{"compound": "Cs₂TaO₃F", "space_group": "#65", "method": "r2SCAN+rVV10", "volume [Å³/atom]": 18}
{"compound": "mercury zinc chromium oxide (HgZnCr₂O₈)", "space_group": "#12", "method": "r2SCAN+rVV10", "volume [Å³/atom]": 13}